DFT results

crystal	space group	case	functional	result
monoclinic HfSeTe	P2_1/m, monoclinic	sheet, 2 layers	r2SCAN+D3(BJ)	average nearest-neighbor distance 2.730 Å; vertical height h between the lowest and highest atoms 10.22 Å; average interlayer spacing 6.656 Å
(100)-oriented tetragonal Al8Au surface	I4/mmm, tetragonal	8.5 Å film	DFT-PBEsol	average nearest-neighbor distance 2.755 Å; slab thickness between the outermost nuclei 6.921 Å; shortest interatomic contact 2.721 Å
(10-10)-oriented hexagonal InCu2Ba surface	P6_3/mmc, hexagonal	7.8 Å film	DFT-r2SCAN	average nearest-neighbor distance 2.674 Å; slab thickness between the outermost nuclei 6.768 Å; shortest interatomic contact 2.498 Å
(10-10)-oriented hexagonal IrTiSc surface	P-62m, hexagonal	3.8 Å film	DFT-r2SCAN	average nearest-neighbor distance 2.485 Å; slab thickness between the outermost nuclei 3.334 Å; shortest interatomic contact 2.336 Å
(110)-oriented tetragonal CuCo3 surface	P4/mmm, tetragonal	5.2 Å film	DFT-PBEsol	average nearest-neighbor distance 2.403 Å; slab thickness between the outermost nuclei 3.500 Å; shortest interatomic contact 2.379 Å
(10-10)-oriented hexagonal Al2Ir surface	P-62m, hexagonal	6.1 Å film	DFT-r2SCAN	average nearest-neighbor distance 2.499 Å; slab thickness between the outermost nuclei 4.548 Å; shortest interatomic contact 2.438 Å
(100)-oriented monoclinic TiHf2N3 surface	P2_1/m, monoclinic	16.2 Å film	DFT-r2SCAN	average nearest-neighbor distance 2.133 Å; slab thickness between the outermost nuclei 14.99 Å; shortest interatomic contact 1.952 Å
(110)-oriented tetragonal InAg2Zr surface	P4mm, tetragonal	4.5 Å film	DFT-r2SCAN	average nearest-neighbor distance 2.843 Å; slab thickness between the outermost nuclei 2.763 Å; shortest interatomic contact 2.809 Å
(010)-oriented monoclinic GaIn2P2As surface	Cm, monoclinic	4.1 Å film	DFT-HSE06	average nearest-neighbor distance 2.392 Å; slab thickness between the outermost nuclei 2.733 Å; shortest interatomic contact 2.291 Å
(010)-oriented orthorhombic AlZn5Y6 surface	Cmmm, orthorhombic	15.0 Å film	DFT-r2SCAN	average nearest-neighbor distance 3.053 Å; slab thickness between the outermost nuclei 12.62 Å; shortest interatomic contact 3.021 Å
(001)-oriented monoclinic Ga2Ni5Pt2 surface	C2/m, monoclinic	11.0 Å film	DFT-r2SCAN	average nearest-neighbor distance 2.474 Å; slab thickness between the outermost nuclei 9.130 Å; shortest interatomic contact 2.417 Å
LiScPdGe	F-43m	(110) surface, 6.6 Å film	DFT-r2SCAN	average nearest-neighbor distance 2.590 Å; slab thickness between the outermost nuclei 7.135 Å; shortest interatomic contact 2.514 Å
(10-10)-oriented trigonal Nb2ZrCN2 surface	P-3m1, trigonal	8.2 Å film	DFT-r2SCAN	average nearest-neighbor distance 2.100 Å; slab thickness between the outermost nuclei 6.840 Å; shortest interatomic contact 2.018 Å
Ba6Au2Al	Fmmm	(100) surface, 5.7 Å film	DFT-r2SCAN	average nearest-neighbor distance 3.264 Å; slab thickness between the outermost nuclei 3.133 Å; shortest interatomic contact 3.191 Å
(100)-oriented orthorhombic HgMgS2 surface	Pna2_1, orthorhombic	14.2 Å film	DFT-HSE06	average nearest-neighbor distance 2.432 Å; slab thickness between the outermost nuclei 12.28 Å; shortest interatomic contact 2.339 Å
Ta4Ir	I4/m	(100) surface, 10.7 Å film	DFT-r2SCAN	average nearest-neighbor distance 2.730 Å; slab thickness between the outermost nuclei 9.774 Å; shortest interatomic contact 2.671 Å
(110)-oriented monoclinic TiSc4O4Se4 surface	C2/m, monoclinic	10.1 Å film	DFT-r2SCAN	average nearest-neighbor distance 2.163 Å; slab thickness between the outermost nuclei 11.37 Å; shortest interatomic contact 1.831 Å
Hf3Te2	I4/mmm	sheet, 3 layers	r2SCAN+D3(BJ)	average nearest-neighbor distance 2.936 Å; vertical height h between the lowest and highest atoms 24.27 Å; average interlayer spacing 9.101 Å
(001)-oriented orthorhombic BiSrAs surface	Cmcm, orthorhombic	4.3 Å film	DFT-r2SCAN	average nearest-neighbor distance 2.862 Å; slab thickness between the outermost nuclei 2.247 Å; shortest interatomic contact 2.369 Å
(101)-oriented tetragonal Sn4AgPd surface	P4/mmm, tetragonal	11.4 Å film	DFT-r2SCAN	average nearest-neighbor distance 2.786 Å; slab thickness between the outermost nuclei 9.592 Å; shortest interatomic contact 2.714 Å
(010)-oriented orthorhombic MoZrGe surface	Pnma, orthorhombic	3.5 Å film	DFT-r2SCAN	average nearest-neighbor distance 2.493 Å; slab thickness between the outermost nuclei 2.216 Å; shortest interatomic contact 2.208 Å
(100)-oriented orthorhombic In3B2PAs4 surface	Imm2, orthorhombic	3.8 Å film	DFT-r2SCAN	average nearest-neighbor distance 2.222 Å; slab thickness between the outermost nuclei 5.008 Å; shortest interatomic contact 1.863 Å
(001)-oriented tetragonal AgV4S8 surface	I-4m2, tetragonal	14.4 Å film	DFT-r2SCAN	average nearest-neighbor distance 2.328 Å; slab thickness between the outermost nuclei 13.25 Å; shortest interatomic contact 2.182 Å
monoclinic Al2S2Se	C2/m, monoclinic	sheet, 2 layers	HSE06+D3	average nearest-neighbor distance 2.288 Å; vertical height h between the lowest and highest atoms 7.390 Å; average interlayer spacing 4.673 Å